DFT results

Crystal  Symmetry  Case  Functional  Minimum pitch between two waveguides at 1550 nm [nm]
CuAlGeSiAs4  I-4  -  MPB, on r2SCAN with the gap of HSE06  959
GaRe2Se5  P-1  gap: HSE06, wavelength: 1550, height: 310  MPB, on r2SCAN+rVV10 with the gap of HSE06  987